formula, symmetry, functional, density ρ [g/cm³], mean nearest-neighbor separation [angstrom], a-axis lattice constant [angstrom], unit cell dimension c [angstrom], average distance from the Sb site to its first coordination shell [angstrom]
GaB₃N₂Sb₂, #160, rev-vdW-DF2, 5.576, 1.821, 3.426, 32.85, 2.198